Calculations on the P_{Si}-C_{i} complex in 4H-SiC (P63mc) (4H polytype, charge 0, spin 1/2, on the hexagonal site of Si, about Cs symmetry, nucleus: Si with 5 C at 1.86 to 2.21 Å, 2.21 Å from the atom with the most spin, mean of 2 alike) with r²SCAN on HSE06 geometries (remark: the isotropic part lacks core polarization) yield an isotropic ²⁹Si hyperfine coupling a of -46.7 MHz and an axial ²⁹Si hyperfine coupling b (A∥ = a + 2b) of -3.12 MHz.

Calculations on the reaction O-H* + MoO2Cl2 → O-MoO2Cl* + HCl at a full inhibitor layer of 1,2,4-triazole (bound by triazole + OH* → C2H2N3* + H2O; 2.7 per nm²) on amorphous Al2O3 film surface with an areal OH density of 7.2/nm² (at a gas pressure of 10 Pa, in a 1.11 nm² simulation cell) with transition-state theory on r²SCAN+rVV10 (remark: not checked against measurements; from a constrained structure, not a true saddle; one patch of a glass that a learned potential made; the slab has a lower form; with estimated vibrations) yield a log10 of the net rate per site in s⁻¹, ignoring competing reactions (250 °C) of 2.5, a log10 of the net rate per site in s⁻¹, ignoring competing reactions (400 °C) of 1.9 and a log10 of the net rate per site in s⁻¹, ignoring competing reactions (550 °C) of 1.5.

Calculations on the reaction cyclo[C(CHCH)CCCHCH]* → cyclo[C(CH)CCCHCH]* + CH* on Si-terminated NiSi2(111) with r²SCAN+rVV10//rev-vdW-DF2 (remark: not checked against measurements) yield a reaction energy (each species adsorbed separately) of 1.50 eV.

With r²SCAN+rVV10, we obtain for the Ru monomer at an A step (square microfacet) on Ru(0001), with Ta at every third edge site (remark: this method missed its lab check on metal adatoms; the slab's magnetism may be an artefact; the added element's arrangement is assumed) an adsorption energy at the step's foot, from the free atom (negative if bound) of -6.417 eV.

Calculations on a Zn atom (bonded to 5 O at 1.91 to 2.41 Å) in low-density a-InGaZnO4 (ρ = 5.53 g/cm³) (undefected host, quenched structure no. 1) with HSE06 on r²SCAN geometries (remark: such values missed their lab check; a learned potential made the glass) yield a quadrupole coupling C_Q of ⁶⁷Zn of -19.6 MHz.

With HSE06 on r²SCAN geometries, we obtain for an O atom (bonded to 1 In and 3 Zn; 1.83 Å from the defect) at interstitial H (charge -1; as a hydroxyl; nearest metals Zn at 2.3 Å, Zn at 2.4 Å, Zn at 2.4 Å, Zn at 2.5 Å and In at 2.8 Å) in amorphous InZnO_x (In/Zn = 1/5) (remark: such values missed their lab check; a learned potential made the glass; it may ionize in a larger cell; metals trap two of the electrons, and in HSE06 such forms are almost never as stable as charge +1) a quadrupole coupling C_Q of ¹⁷O of 1.86 MHz.

Calculations on an O atom (bonded to 1 In, 1 Ga and 1 Zn; 2.21 Å from the defect) at an O vacancy (charge 0; the missing O was bonded to 2 In and 2 Ga; nearest metals Ga at 1.5 Å, Ga at 1.9 Å, In at 2.4 Å, In at 2.5 Å and Zn at 3.5 Å) in In-Ga-Zn oxide (amorphous, 4:2:3 metal atomic ratio) with r²SCAN (remark: such values missed their lab check; a learned potential made the glass; it may ionize in a larger cell) yield a quadrupole coupling C_Q of ¹⁷O of 5.58 MHz and a field-gradient asymmetry η of 0.36.

Calculations on N_{O} in α-quartz SiO2 (charge 0, spin 1/2, about C1 symmetry, nucleus: N with 2 Si at 1.70 to 1.71 Å, part of the defect and with the most spin) with r²SCAN on HSE06 geometries (remark: in a test radical the isotropic part was over 25% off the all-electron value) yield an isotropic ¹⁴N hyperfine coupling a of 47.9 MHz and an axial ¹⁴N hyperfine coupling b (A∥ = a + 2b) of 39.8 MHz.

Calculations on the gas-phase dissociative electron attachment e⁻ + Ta(NtBu)Br → Ta(NtBu) + Br⁻ with r²SCAN-D4//ωB97X-D3(BJ) (remark: not checked against measurements; a ground state's spin is unsure) yield a thermochemical threshold energy at 0 K of 0.87 eV.

Calculations on a perovskite SrTiO3 supercell of 8 formula units with 1 Ti replaced by Ga and 1 H added interstitially (unstressed, most stable arrangement identified, Pm space group, pseudo-cubic notation with a ≤ b ≤ c) with r²SCAN+rVV10 (remark: this method missed its lab check; functionals disagree on whether it's polar; the cell is polar, so this may be a frozen ferroelectric's response; its symmetry isn't settled; omits the quantum motion that keeps real SrTiO3 non-polar) yield a soft-mode frequency along a of 115 cm-1, a soft-mode frequency along b of 115 cm-1, a soft-mode frequency along c of 17 cm-1, a soft-mode share of the ionic permittivity along a of 0.18, a soft-mode share of the ionic permittivity along b of 0.26 and a soft-mode share of the ionic permittivity along c of 0.99.

Calculations on a Si atom (bonded to 2 O at 1.65 to 1.68 Å and 2 Si at 2.42 to 2.61 Å; 2.5 Å from the defect's centre; 0.1 Å into the Si from the interface) at a Si vacancy (charge -1; spin moment 1 μB; 1.8 Å into the Si from the interface) in a stack of Si(001)–Si4O5N2 interface with r²SCAN ΔSCF on HSE06 geometries (remark: atoms' shifts narrowly missed their lab check; one small model of the interface; the mean of any spin-split line; the frozen core made Si's shifts 12% too large in test molecules) yield a core-level Si 2p binding-energy shift (relative to the mean line inside the Si without the defect) of 2.16 eV.

With r²SCAN+rVV10, we obtain for ZrO2 (polar orthorhombic Pca2₁) doped with Sc on 6.25% of the cation sublattice and charge-balanced by vacancies on 1.56% of O sites ((001) film, ε_xx = ε_yy = +3%, single SQS cell (Zr30Sc2O63)) a mean Bader charge of Sc of 2.12 e, a mean Bader charge of Zr of 2.69 e and a mean Bader charge of O of -1.35 e.

Calculations on a surface Ni atom (bonded to H and 4 Si, and to Al of the adsorbate; 0.2 Å above the adsorbate-free surface's top heavy atom) beside intact adsorbed AlH3(NMe3) on pristine (010) facet of Pnma NiSi (smallest lattice constant b) (areal coverage of 0.89 per square nanometer) with RPBE ΔSCF on r²SCAN+rVV10 geometries (remark: its lab check passed, but had no case like this; the thin slab distorts; the surface is metastable, as it has a lower form; at best metastable, as a reacted form is lower) yield a core-level Ni 2p3/2 binding-energy shift (relative to the substrate's own line) of -0.28 eV.

Calculations on tetrakis(dimethylamido)molybdenum adsorbed on clean copper (111) surface (0.88 nm² surface unit cell) with r²SCAN+rVV10 (remark: crowded by its periodic images) yield a shortest distance from the molecule's Mo to the surface's Cu of 2.70 Å, a shortest distance from the molecule's N to the surface's Cu of 2.05 Å, an elongation of the molecule's most stretched Mo-N bond on adsorption of 14 % and a net Bader charge of the adsorbed molecule of -0.01 e.

With HISS, we obtain for Rh on Zr's site in monoclinic ZrO2 (P21/c) (net spin 3 μB at charge +2 and 2 μB at charge +1) (remark: the same atoms are lower as another defect; such values missed their lab check) a vertical emission energy if radiative (electron capture at charge +2) of 4.08 eV.

Calculations on the gas-phase reaction Hf(NEtMe)4 → HfH(NEtMe)3 + MeN=CHMe with r²SCAN-D4//PBE0-D3(BJ) (remark: not checked against measurements) yield a reaction enthalpy at 298 K of 165.5 kJ/mol.

With ωB97X-D3(BJ), we obtain for the transition state of the gas-phase oxidative addition Ru(CO)3 + H2 → RuH2(CO)3 (singlet path, step 2 of 2) a magnitude of the imaginary frequency of 275 cm-1 and a total Hirshfeld charge on the first reactant's atoms of -0.07 e.

Calculations on Se replacing Al at the coherent twin interface with (111) twin plane in Al (Fm-3m) with r²SCAN (VASP) (remark: not checked against measurements; the reference site may not be converged; a lower structure may be missing) yield a segregation energy (on the site nearest the fault plane, negative if bound) of -0.080 eV.

With PBE0-D3(BJ), we obtain for the gas-phase reaction Y(tBu)3 → YH(tBu)2 + Me2C=CH2 a magnitude of the transition state's imaginary frequency of 463 cm-1, a C-H distance in the transition state (breaking bond) of 1.822 Å, a Y-C distance in the transition state (breaking bond) of 2.472 Å and a Y-H distance in the transition state (forming bond) of 2.025 Å.

Calculations on one N atom replacing one Si atom 2.7 Å under the Si-terminated (011) face of IrSi (axis convention b < a < c, N relaxes away from the substitutional site) with rev-vdW-DF2 yield a height of N above the clean surface's top atoms of -2.55 Å, a displacement of N from the lattice site of 0.97 Å, a distance from N to the nearest Ir of 1.99 Å, a Bader charge of N of -0.76 e and a largest displacement of a host atom of 1.11 Å.

With r²SCAN-D4//ωB97X-D3(BJ), we obtain for the gas-phase ion-pair formation e⁻ + W(CO)4(NH3) → W(CO)3(NH3)⁻ + CO⁺ + e⁻ (remark: not checked against measurements) a thermochemical threshold energy at 0 K of 14.78 eV.

With G0W0@r²SCAN + r²SCAN relaxation energies, we obtain for H_{N} in AlN (remark: the host's gap may be too narrow; not converged with the cell's size; not checked against measurements) a transition level above valence band (+2/0) of 3.54 eV and a transition level above valence band (0/-1) of 5.30 eV.

Calculations on the gas-phase reaction TiCl3(NC4H8) → TiCl3 + NC4H8 (NC4H8: pyrrolidino) with ωB97M(2)//PBE0-D3(BJ) (remark: not checked against measurements) yield a bond dissociation enthalpy at 298 K of 315.9 kJ/mol.

Calculations on an H atom (neighbours Zn at 1.77 Å (which has 4 O), Ga at 1.95 Å (4 O); nearest O at 2.10 and 2.25 Å) with the most spin in its sphere at an O vacancy holding two H (charge +1; as two H on metals; the missing O was bonded to 2 Ga and 2 Zn; nearest metals Ga at 2.2 Å, Zn at 2.4 Å, Ga at 2.4 Å, Zn at 2.6 Å and Ga at 3.6 Å) in amorphous Ga-Zn oxide (Ga:Zn = 2:1) with r²SCAN (remark: a learned potential made the glass; this form is never the stable one in HSE06) yield an isotropic ¹H hyperfine coupling of 862 MHz, a principal ¹H hyperfine value (smallest in size) of 858 MHz, a principal ¹H hyperfine value (middle in size) of 861 MHz and a principal ¹H hyperfine value (largest in size) of 865 MHz.

With PBEsol (partly with r²SCAN force constants) + T-matrix and Boltzmann transport, we obtain for Mg_{In} in InP (q = -1, defect density 1×10²⁰ cm⁻³, without phonon-carrier scattering) (remark: the same calculation in r2SCAN missed its lab check on dopants that give free carriers; the defect's scattering is probably a little low; the change in the bonds probably reaches beyond the atoms calculated) a lattice thermal conductivity at 200 K of 38.1 W/(m K), a lattice thermal conductivity at 400 K of 20.4 W/(m K) and a lattice thermal conductivity at 600 K of 13.3 W/(m K).

Calculations on a free pair of neutral scandium and barium atoms (pair energy minus the sum of the isolated-atom energies, lowest state found) with scalar-relativistic CCSD(T) (remark: not checked against measurements) yield an interaction energy (0.9 Å apart) of 276.5 eV, an interaction energy (1 Å apart) of 187.7 eV, an interaction energy (1.1 Å apart) of 125.9 eV, an interaction energy (1.2 Å apart) of 86.36 eV, an interaction energy (1.3 Å apart) of 60.17 eV and an interaction energy (1.5 Å apart) of 29.99 eV.

Calculations on an N atom (in C2H8N, which has no bond to the surface; bonded to 2 H and 2 C; donating 2 H bonds to O) of reacted HNMe2 (turned into C2H8N (with H from the slab, with no bond to the surface)) on TiN(111) with a complete O monolayer at the would-be N positions and 1/3 ML of H bound to O (areal coverage of 1.08 per square nanometer) with r²SCAN ΔSCF on r²SCAN+rVV10 geometries (remark: its lab check passed, but had no case like this; an idealized termination; other products may be lower; the hole is probably overscreened in this small cell; a charge-transfer final state, so the main line may lie higher) yield a core-level N 1s binding energy (from the Fermi level, calibrated to one measured line) of 402.67 eV, a core-level N 1s binding-energy shift (relative to the substrate's own line) of 5.45 eV and a final-state (screening) part of the N 1s shift (relative to the substrate's own line) of 2.49 eV.

With rev-vdW-DF2//r²SCAN+rVV10, we obtain for the reaction Si-H* + Ru(EtCp)2 → Si-Ru(EtCp)* + EtCpH (Ru(EtCp)2 = bis(ethylcyclopentadienyl)ruthenium) at a full inhibitor layer of (dimethylamino)trimethylsilane (bound by SiMe3(NMe2) + H* → SiC3H9* + C2H7N; 3.4 per nm²) on (OH + H)/Si(100)-(2×1) (1 OH and 1 H per dimer, all OH on the same side of the row) (1.18 nm² surface unit cell) (remark: not checked against measurements; from a constrained structure, not a true saddle) a transition-state energy (relative to the separated reactants) of 7.10 eV.

With rev-vdW-DF2 on r²SCAN+rVV10 geometries, we obtain for the reaction Si-CH3 + CH3OH → Si-OCH3 + CH4 of one molecule with one Si-CH3 bond in organosilicate glass (SiCOH) with two methyl groups to three Si (modelled as Si27C18O45H54) (mean over 3 typical bonds) (remark: barely checked against measurements; the glass is a bond-switching model; probably about 0.2 eV too low, to judge by coupled cluster on molecules) a transition-state energy (relative to the free gas and the empty glass) of 1.76 eV and an activation barrier (from the molecule's lowest state beside the bond) of 1.97 eV.

Calculations on dimerized Si0.5Ge0.5(100) (2×1) with one Cl at each end of every dimer, after O adsorption at an areal density of 1.6 atoms per nm² (surface unit cell of 1.23 nm²) with r²SCAN+rVV10 (remark: a rebuilt layer, which a real surface needn't reach; from a provisional projection; one random arrangement of the alloy) yield a mean ICOHP of the intact back bonds to Ge, Si before the modification (surface Si bonded to 1 O of the added atoms) of -5.35 eV and a mean ICOHP of the intact back bonds to Ge, Si after the modification (surface Si bonded to 1 O of the added atoms) of -5.50 eV.

With r²SCAN+rVV10, we obtain for the P21/c monoclinic phase of Hf0.5Zr0.5O2 with Al dopants at 12.5% of cation sites and charge-neutralizing O vacancies at 3.12% of sites (Hf14Zr14Al4O62 SQS supercell, one configuration, matched to the polar phase's (111) plane at 0% biaxial strain, own lowest-energy orientation) (remark: not checked against measurements; the monoclinic phase is strongly distorted) a mean static permittivity (at fixed strain) of 22.1, a static permittivity normal to the film (at fixed strain, with its long axis at about 55° to the film's normal, its twofold axis at about 55° to the film's normal and the normal within its acute angle) of 20.7, a mean optical permittivity of 4.50, a lowest principal static permittivity (at fixed strain) of 16.6, a middle principal static permittivity (at fixed strain) of 22.1 and a highest principal static permittivity (at fixed strain) of 27.5.

With LAK + Landauer transport, we obtain for O on an interstitial site of the asymmetric 48.9° Σ51 grain boundary (1 -4 0)/(-10 -2 7) in bcc Mo (stability rank 3 (of 121 sites, from the most stable down) by ML interatomic potential, 0.81 solute atoms per nm² of area) (remark: the same calculation in r2SCAN missed its lab check on pure metals' clean boundaries; the solute changed the boundary's structure) a specific resistance added to the clean boundary's of 0.080 fΩ m², a specific resistance of 1.15 fΩ m², a mean electron reflection probability (incident from the (1 -4 0) grain) of 58.2 %, a mean electron reflection probability (incident from the (-10 -2 7) grain) of 56.2 % and a Landauer conductance per area of 0.4996 ×10¹⁵ S/m².